Calculated properties

Within PW91, CoCuAl4 in P4/mmm is found to have a density of states within about 0.2 eV of the Fermi energy of 0.488 states/eV per atom.
Within DFT-PBE, Li2ScTaS4 in P2/m, #10 (uniaxial [010] strain of +3%, laterally clamped) is found to have a density of states within about 0.2 eV of the Fermi energy of 0.376 states/eV per atom, a strain energy of 6.383 meV per atom and a uniaxial stress (+ tensile, − compressive) of 3.985 GPa.
In2NAs in R3m, #160 was studied in DFT (LDA), where its density of states within about 0.2 eV of the Fermi energy equals 0.202 states/eV per atom.
Within DFT-PBE, Na3In in I4/mmm, #139 (under 2 GPa) is found to have a density of states within about 0.2 eV of the Fermi energy of 0.512 states/eV per atom and a mean carrier speed at the Fermi energy of 6.028 10⁵ m/s.
Fe2Co2PdNi3 in Pmm2, #25 ((001) plane strained biaxially by +3%, remaining dimensions unchanged) was studied in DFT-PBEsol, where its density of states within about 0.2 eV of the Fermi energy equals 0.792 states/eV per atom, its DOS spin polarization near EF equals -59.87 %, its largest on-site spin moment equals 2.979 μB and its mean in-plane normal stress in the tension-positive convention equals 12.23 GPa.
Within DFT-PBEsol, CaMn2Sb2 in P-3m1, #164 (remark: doubtful) is found to have a density of states within about 0.2 eV of the Fermi energy of 0.299 states/eV per atom.
W4FeNiB4 in C2/m, #12 ((100) plane strained biaxially by +3%, remaining dimensions unchanged) was studied in DFT-PBE, where its density of states within about 0.2 eV of the Fermi energy equals 0.417 states/eV per atom.
Within RPBE, LiSi2 in P-3m1, #164 is found to have a density of states within about 0.2 eV of the Fermi energy of 0.403 states/eV per atom and a mean carrier speed at the Fermi energy of 5.426 10⁵ m/s.